DFT results

orthorhombic MnAl₆, Mo-on-Mn substitution, site fraction 1/4 | DFT-r2SCAN | near-Fermi-level density of states (DOS, window half-width ≈ 0.4 eV) 0.341 states/eV per atom